Calculated properties

HSEsol predicts that Mg3Pt2PdGa3 (space group P-62m) has a calculated E$_{gap}$ of 0.0 eV.